Simulation summary

* monoclinic WVS4 (space group Cm, #8): LDA DOS within ~0.2 eV of E_F 0.486 states/eV per atom